According to DFT-r2SCAN, LiNbO3-type magnesium metastannate has a theoretical density of 5.70 g/cc and an E_coh per atom of 5.01 eV/atom.

At the DFT-r2SCAN level, NaSiBO4 (P63) shows a theoretical density of 2.93 g/cc, an energy relative to competing phases of 23 meV atom⁻¹ and an E_coh per atom of 6.03 eV/atom.

At the DFT-PBE level, CrF₃·H₂O (Cmcm) shows a theoretical density of 2.70 g/cc, an energy relative to competing phases of 41 meV atom⁻¹ and an E_coh per atom of 4.10 eV/atom.

According to r2SCAN+U+rVV10, gamma-chromium(III) oxyhydroxide (Cmc2₁) has a theoretical density of 4.01 g/cc and an energy relative to competing phases of 21 meV atom⁻¹. As measured, CrO(OH) (bracewellite, Pnma) has a density of 4.47 g/cm³ (single crystal).

At the DFT-r2SCAN level, Os4Be2Si3 (I4/mmm) shows a theoretical density of 13.43 g/cc, an energy relative to competing phases of 139 meV atom⁻¹, an E_coh per atom of 6.30 eV/atom and a Fermi-level density of states of 0.40 per eV per atom.

At the DFT-r2SCAN level, Cs3O(CN) (R3c) shows a theoretical density of 3.95 g/cc, an energy relative to competing phases of 137 meV atom⁻¹ and an E_coh per atom of 3.61 eV/atom.

According to r2SCAN+rVV10, double perovskite Sr₂CoTeO₆ has a theoretical density of 6.12 g/cc, an energy relative to competing phases of 1 meV atom⁻¹ and an E_coh per atom of 5.06 eV/atom.

At the DFT-r2SCAN level, LiMn₈Ge₃ (I-4m2) shows a theoretical density of 6.64 g/cc, an E_coh per atom of 3.41 eV/atom and a Fermi-level density of states of 0.44 per eV per atom.

At the r2SCAN+rVV10 level, Th₄Si₃Cl₂ (P-3m1) shows a theoretical density of 7.15 g/cc, an E_coh per atom of 5.97 eV/atom and a Fermi-level density of states of 0.547 per eV per atom.

At the r2SCAN+rVV10 level, Hf₂SiTe₂ (R3m) shows a theoretical density of 8.17 g/cc, an E_coh per atom of 5.41 eV/atom and a Fermi-level density of states of 0.24 per eV per atom.

At the DFT-PBE level, Cs2ZrSe3 (Cmcm) shows a theoretical density of 4.24 g/cc and an E_coh per atom of 3.99 eV/atom.

At the DFT-PBE level, MoRu₅H₂ (Cm) shows a theoretical density of 11.31 g/cc, an energy relative to competing phases of 42 meV atom⁻¹, an E_coh per atom of 5.58 eV/atom and a Fermi-level density of states of 0.72 per eV per atom.

According to r2SCAN+rVV10, TaMoSe4 (Pm) has a theoretical density of 7.69 g/cc and a Fermi-level density of states of 0.05 per eV per atom.

At the r2SCAN+U level, NaCrTiO4 (P1) shows a theoretical density of 3.66 g/cc.

At the DFT-PBE level, LiHfPtIn (F-43m) shows a theoretical density of 11.90 g/cc, an energy relative to competing phases of -17 meV atom⁻¹ and an E_coh per atom of 4.69 eV/atom.

At the DFT-r2SCAN level, MoSeI (F-43m) shows a theoretical density of 6.70 g/cc, an energy relative to competing phases of 18 meV atom⁻¹ and an E_coh per atom of 3.73 eV/atom.

According to r2SCAN+U, CrAs₂O₇ (P2₁) has a theoretical density of 3.85 g/cc.

At the DFT-r2SCAN level, Cs2Pd3Se4 (Fmmm) shows a theoretical density of 5.62 g/cc, an energy relative to competing phases of -85 meV atom⁻¹ and an E_coh per atom of 3.51 eV/atom.

At the DFT-PBE level, Ti₆RhTe (Pm-3) shows a theoretical density of 6.43 g/cc, an energy relative to competing phases of 40 meV atom⁻¹, an E_coh per atom of 5.37 eV/atom and a Fermi-level density of states of 1.00 per eV per atom.

According to r2SCAN+rVV10, InI (Cmcm) has a theoretical density of 5.58 g/cc and an E_coh per atom of 2.57 eV/atom. When it is measured, the density is 5310 kg/m³ and the cohesive energy is 2.35 eV per atom.

At the r2SCAN+rVV10 level, β-indium sesquiselenide (R-3m) shows a theoretical density of 6.09 g/cc, an energy relative to competing phases of 14 meV atom⁻¹ and an E_coh per atom of 3.34 eV/atom. Experimentally, In2Se3 (P63/mmc) has a density of 5.67 g/cm³. Experimentally, In2Se3 (phase not stated) has a cohesive energy of 3.05 eV per atom (heats of formation).

According to DFT-r2SCAN, NaTl₂RhF₆ (Fm-3m) has a theoretical density of 7.06 g/cc, an energy relative to competing phases of -35 meV atom⁻¹ and an E_coh per atom of 3.78 eV/atom. When it is measured, the density is 7 g/cm³ (elpasolite, powder).

According to r2SCAN+rVV10, Na₂AgCu₃O₆ (C2/m) has a theoretical density of 5.40 g/cc, an energy relative to competing phases of 12 meV atom⁻¹ and an E_coh per atom of 3.87 eV/atom.

At the DFT-r2SCAN level, LuCo5 (P6/mmm) shows a theoretical density of 9.68 g/cc, an E_coh per atom of 4.76 eV/atom and a Fermi-level density of states of 0.86 per eV per atom.